hydroxylated monoclinic HfO2(-111) surface (2.3 terminal OH/nm², 2.3 bridging OH/nm²), surface Hf atom (bonded to 6 O, and to O of the adsorbate; 1.6 Å below the adsorbate-free surface's top heavy atom) beside the adsorbed product of the step Ru(dmbd)(CO)3 → Ru(dmbd)(CO)2* + CO (dmbd = 2,3-dimethylbutadiene), coverage 0.76 per nm² by PBEsol ΔSCF on r²SCAN+rVV10 geometries (remark: its lab check passed, but had no case like this; its calibration, in a metal, may not carry over; the product may have lower forms; less sure for a transition metal in a compound) -> binding energy Eb of the hafnium 4f7/2 level with respect to the vacuum level of the surface without adsorbates (calibrated to one measured line) 21.24 eV